DFT results

* gas–solid reaction PtF6(g) + Al(CH3)3(g) -> Pt(s) + AlF3(g) + 3 CH3F(g): rev-vdW-DF2 (remark: this method missed its lab check, putting depositions too far uphill) ΔE_elec of reaction -10.98 eV, Gibbs free energy change at 200 °C for gaseous reactants and products each at 1 bar -11.98 eV, Gibbs free energy change at 300 °C for gaseous reactants and products each at 1 bar -12.20 eV, Gibbs free energy change at 400 °C for gaseous reactants and products each at 1 bar -12.42 eV